Calculated properties

Al4As3P in P-43m was studied in MACE-MPA-0 (machine-learned potential), where its E_form equals -0.52 eV atom⁻¹.

Within SevenNet-l3i5 (machine-learned potential), Ce3ZrO8 in Pm-3m is found to have an E_form of -3.39 eV atom⁻¹.

tetragonal Sr2SnTiO6 in P4/mmm was studied in DFT (PBEsol), where its E_form equals -2.79 eV atom⁻¹.

Within MACE-MPA-0 (machine-learned potential), Zn2SeTe in Pmn21 is found to have an E_form of -0.59 eV atom⁻¹.

PtNiGeSi in Pmc21 was studied in DFT (PBE), where its E_form equals -0.45 eV atom⁻¹.

orthorhombic PtRuPd2Ni2Si3 in Amm2 was studied in DFT (PBE) (remark: doubtful: it includes the strain energy of another functional's geometry), where its E_form equals -0.58 eV atom⁻¹.

rhombohedral CdZn4S5 in R3m was studied in DFT (PBEsol), where its E_form equals -0.77 eV atom⁻¹.

Within PET-OMat-S (machine-learned potential), rhombohedral W4Mo in R-3m is found to have an E_form of -0.01 eV atom⁻¹.

Within SevenNet-0 (machine-learned potential), orthorhombic Hf2Nb3CN4 in Immm is found to have an E_form of -1.18 eV atom⁻¹.

Within revPBE, tetragonal Cs2SnBr2I4 in I4/mmm (remark: doubtful: it includes the strain energy of another functional's geometry) is found to have an E_form of -1.06 eV atom⁻¹.

When CrSi (P213) is measured, the formation enthalpy is -15 kcal/mol (298 K). Within PET-OMat-S (machine-learned potential), B20 CrSi is found to have an E_form of -0.29 eV atom⁻¹.

cubic RbW2O6 in Fd-3m was studied in DFT (PBE) (remark: doubtful: it includes the strain energy of another functional's geometry), where its E_form equals -2.14 eV atom⁻¹.